DFT results

crystal; case; theory; remark; result
the reaction N2H4* → NH2NH* + H* on Ir(211) precovered with 1.6 (Cp) per nm²; 1.82 nm² cell; harmonic transition-state theory on RPBE//rev-vdW-DF2; -; "log10 of the forward rate constant in s⁻¹ at 200 °C 7.5; log10 of the forward rate constant in s⁻¹ at 300 °C 8.5; log10 of the forward rate constant in s⁻¹ at 400 °C 9.1; log10(k_rev/s⁻¹) at 300 °C, per site at unit coverages 0.7"
Zr substituting for Al at the Σ5 (210)[001] symmetric tilt grain boundary in CsCl-type NiAl; boundary decorated with one Zr atom per 0.37 nm², elongated along its normal at 0 K with the cross-section held fixed, bicrystal cell of 88 sites, smallest width 5.7 Å, interboundary distance 14 Å; r2SCAN meta-GGA; -; "average transverse stress at the maximum normal stress, tensile positive 10.7 GPa; shear stress on the boundary plane at the highest normal stress 0.0 GPa"
intermediate of the gas-phase reaction Ru(C2H5)Cp(CO)2 + Si(NH2)(OSiH3)3 → Ru(NHSi(OSiH3)3)Cp(CO)2 + C2H6; "singlet, in which the incoming O or N is bound to a CO's carbon; second reactant: a molecular model of an amino group on oxide; surface modeled: silicon oxynitride"; ωB97M-V//ωB97X-D3(BJ); not checked against measurements; enthalpy change from the free reactants at 298 K 35.8 kJ mol⁻¹
a single Au adatom on Rh(111) under 1.5% of biaxial compression; -; transition-state theory on RPBE with PBEsol's prefactor; "not checked against measurements; only a scale, as the barrier is under 3 kT"; "per-path rate constant for hopping in the lowest-barrier direction at 250 °C 1.2e+11 s⁻¹; per-path rate constant for hopping in the lowest-barrier direction at 400 °C 2e+11 s⁻¹"